{"formula": "intermediate species in the vapor-phase ligand exchange of TaH(CH3)2Cl2 with AlH3 producing TaH2(CH3)Cl2 and AlH2(CH3)", "case": "S = 0, new bonds formed and old bonds not yet broken", "xc": "r2SCAN-D4//ωB97X-D3(BJ)", "remark": "not checked against measurements", "H − H(separated reactants) at 298 K [kJ/mol]": -92.8}
{"formula": "exit-channel complex of the protolysis HfH2Cl2(g) + H2(g) → HfH3Cl(g) + HCl(g)", "case": "multiplicity = 1", "xc": "PW6B95-D3(BJ)//ωB97X-D3(BJ)", "remark": "not checked against measurements", "H − H(separated reactants) at 298 K [kJ/mol]": 182.7}
{"formula": "encounter complex in the gas-phase protolytic reaction of Ru(OH)2F3 with H2O yielding Ru(OH)3F2 and HF", "case": "total electron spin 1/2", "xc": "ωB97M-V//ωB97X-D3(BJ)", "remark": "not checked against measurements", "H − H(separated reactants) at 298 K [kJ/mol]": -50.6}
{"formula": "product adduct Nb(N(CH3)2)Br4···Al(N(CH3)2)2Br of the gas-phase ligand exchange between NbBr5 and Al(N(CH3)2)3", "case": "multiplicity = 1", "xc": "r2SCAN-D4//ωB97X-D3(BJ)", "remark": "not checked against measurements", "H − H(separated reactants) at 298 K [kJ/mol]": -139.7}